Calculated properties

Calculations on Ru3In2B2 in Cmmm with r²SCAN yield a near-Fermi-level density of states (DOS, window half-width ≈ 0.2 eV) of 0.532 states/eV per atom, a G_Hill of 62.89 GPa, a Hill-averaged Young's modulus of 170.2 GPa, a Voigt-Reuss-Hill Poisson ratio ν_VRH of 0.353, a longitudinal sound velocity vl (polycrystalline) of 5.254 km s⁻¹ and a transverse elastic wave velocity in the polycrystal of 2.503 km s⁻¹. With LDA, we obtain for rhombohedral B2 N5 Sc2 Y1 in R3m (pressure: 1.5 GPa) a near-Fermi-level density of states (DOS, window half-width ≈ 0.2 eV) of 0.457 states/eV per atom. With AM05, we obtain for Na6CdSn2 in C2/m (-1% biaxial strain in the (100) plane) a near-Fermi-level density of states (DOS, window half-width ≈ 0.2 eV) of 0.159 states/eV per atom. With r²SCAN, we obtain for monoclinic Pt5 Yb1 in Cm ((001) plane strained biaxially by +2%) a near-Fermi-level density of states (DOS, window half-width ≈ 0.2 eV) of 0.799 states/eV per atom. Calculations on monoclinic C1 La2 N1 Ni4 Sb2 in C2/m (uniaxial strain ∥ [010]: +0.75%) with HSE yield a near-Fermi-level density of states (DOS, window half-width ≈ 0.2 eV) of 0.388 states/eV per atom, an E_strain of 0.345 meV atom⁻¹ and a σ_uniaxial (tensile > 0) of 0.926 GPa. With GGA-PBEsol, we obtain for tetragonal Ba1 Ga2 Pt1 Zn1 in I-4m2 a near-Fermi-level density of states (DOS, window half-width ≈ 0.2 eV) of 0.641 states/eV per atom. Calculations on LiMoPO in Pmma (-2.4% biaxial strain in the (100) plane) with revTPSS (remark: doubtful: the k-mesh, or the interpolation on it, may be too coarse) yield a near-Fermi-level density of states (DOS, window half-width ≈ 0.2 eV) of 0.614 states/eV per atom. Calculations on tetragonal Lu3 Ni2 Pd1 in P4/mmm ((100) plane strained biaxially by +1%) with GGA-PBEsol yield a near-Fermi-level density of states (DOS, window half-width ≈ 0.2 eV) of 0.611 states/eV per atom, an E_strain of 1.723 meV atom⁻¹ and a mean in-plane stress σ∥ (positive = tensile) of 1.728 GPa. Calculations on cubic SrVO3 in Pm-3m (under +6.75% shear between [110] and [001]) with LDA yield a near-Fermi-level density of states (DOS, window half-width ≈ 0.2 eV) of 0.305 states/eV per atom. Calculations on SnGe2STe2 in P-3m1 with r²SCAN yield a near-Fermi-level density of states (DOS, window half-width ≈ 0.2 eV) of 0.034 states/eV per atom. With revTPSS, we obtain for tetragonal Mo7 Nb1 in P4/mmm (pressure: 5 GPa) a near-Fermi-level density of states (DOS, window half-width ≈ 0.2 eV) of 0.533 states/eV per atom. With rVV10, we obtain for tetragonal Bi1 Te1 U1 in P4/nmm ((001) plane strained biaxially by +1%) a near-Fermi-level density of states (DOS, window half-width ≈ 0.2 eV) of 1.379 states/eV per atom, a spin polarisation near the Fermi level of 84.39 %, a maximum atom-resolved spin moment of 2.603 Bohr magnetons, an E_strain of 2.710 meV atom⁻¹ and a mean in-plane stress σ∥ (positive = tensile) of 1.321 GPa. Calculations on tetragonal Ag2 Cu1 In1 S4 in I-42m ((001) plane strained biaxially by +0.8%) with GGA-PBEsol (remark: doubtful: the average over energy may be far from the value at the Fermi level itself, and can even change the other way) yield a near-Fermi-level density of states (DOS, window half-width ≈ 0.2 eV) of 0.668 states/eV per atom. With SOGGA, we obtain for Mn3Au5 in Cmmm (at 6 GPa) a near-Fermi-level density of states (DOS, window half-width ≈ 0.2 eV) of 0.511 states/eV per atom, a spin polarisation near the Fermi level of -36.20 % and a maximum atom-resolved spin moment of 3.926 Bohr magnetons. Calculations on tetragonal Mn1 N1 Pb2 Sb1 in P4/mmm (at the lattice parameters of Pb2CaNSb) with PBEsol+SOC yield a near-Fermi-level density of states (DOS, window half-width ≈ 0.2 eV) of 0.430 states/eV per atom, a maximum atom-resolved spin moment of 4.245 Bohr magnetons and a max. abs. orbital moment on a single atom of 0.027 Bohr magnetons. With WC, we obtain for rhombohedral Hf2 In1 N1 in R-3m a near-Fermi-level density of states (DOS, window half-width ≈ 0.2 eV) of 0.370 states/eV per atom. Calculations on tetragonal Pt3 Re1 Si4 Y2 in P-4m2 ((001) plane strained biaxially by +4.5%) with r²SCAN yield a near-Fermi-level density of states (DOS, window half-width ≈ 0.2 eV) of 0.369 states/eV per atom, an E_strain of 52.94 meV atom⁻¹ and a mean in-plane stress σ∥ (positive = tensile) of 10.65 GPa. Calculations on tetragonal Fe1 In5 Yb1 in P4/mmm with r²SCAN (remark: not the ground state; 4f moments left out) yield a near-Fermi-level density of states (DOS, window half-width ≈ 0.2 eV) of 0.473 states/eV per atom, a spin polarisation near the Fermi level of -29.83 % and a maximum atom-resolved spin moment of 2.550 Bohr magnetons. Calculations on hexagonal vanadium carbide in P6_3/mmc (initial structure: wurtzite) with GGA-PBEsol yield a near-Fermi-level density of states (DOS, window half-width ≈ 0.2 eV) of 0.673 states/eV per atom, a ⟨vF⟩ of 3.666 10⁵ m/s and a ΔE (vs. Cmcm phase) of -266.8 meV atom⁻¹. With MS1, we obtain for tetragonal Au3 Zr5 in P4/mmm a near-Fermi-level density of states (DOS, window half-width ≈ 0.2 eV) of 0.692 states/eV per atom. With HSE, we obtain for tetragonal Au4 Se5 Te1 in I4/m (at the lattice parameters of Ag4TeSe5) a near-Fermi-level density of states (DOS, window half-width ≈ 0.2 eV) of 0.369 states/eV per atom. With PBEsol+SOC, we obtain for IrCo3 in C2/m a near-Fermi-level density of states (DOS, window half-width ≈ 0.2 eV) of 1.487 states/eV per atom, a maximum atom-resolved spin moment of 1.672 Bohr magnetons and a max. abs. orbital moment on a single atom of 0.090 Bohr magnetons. Calculations on hexagonal Ag1 Sn1 Zr1 in P-62m (at the lattice parameters of ZrAgAl) with LDA yield a near-Fermi-level density of states (DOS, window half-width ≈ 0.2 eV) of 0.725 states/eV per atom. With HSEsol, we obtain for tetragonal W1 Zr8 in I4/mmm a near-Fermi-level density of states (DOS, window half-width ≈ 0.2 eV) of 1.213 states/eV per atom.